| compound | space group | case | method | remark | result |
|---|---|---|---|---|---|
| gaseous hmds | - | name: bis(trimethylsilyl)aminyl radical | ωB97M-V without VV10//ωB97X-D3(BJ) | not checked against measurements | mean static electronic polarizability 19.9 Å³ |
| breakdown of Al(CH3)3 already adsorbed on molybdenum (321) into Al(CH3)2* and CH3* | - | - | RPBE//rev-vdW-DF2 | this method puts whole depositions too far uphill | reaction energy (each species adsorbed separately) -0.83 eV |
| low-cristobalite SiO2(101) carrying 4.9 single silanol (≡Si–OH) sites per nm² | - | etch step (*O)3SiF + COF2(g) → (*O)2SiF2 + *OCOF (COF2 breaking the Si-O back bond), cell area 1.63 nm² | rev-vdW-DF2//r²SCAN+rVV10 | r2SCAN+rVV10 missed its lab check on barriers | activation barrier (from the adsorbed state) 1.83 eV; transition-state energy (relative to the separated reactants) 1.42 eV; reverse barrier 1.23 eV |
| hexagonal La-Rh compound La7Rh3 | No. 186 | cell and coordinates from the r²SCAN meta-GGA | r²SCAN + spin-orbit coupling + Boltzmann transport with a constant relaxation time | the same calculation in r2SCAN missed its lab check on Hall coefficients for a constant mean free path | ordinary weak-field Hall coefficient at 295 K (negative if electron-like) (field along a) 3.88 ×10⁻¹⁰ m³/C; ordinary weak-field Hall coefficient at 295 K (negative if electron-like) (field along c) 2.08 ×10⁻¹⁰ m³/C; ordinary weak-field Hall coefficient at 295 K (negative if electron-like) (averaged over directions) 3.28 ×10⁻¹⁰ m³/C |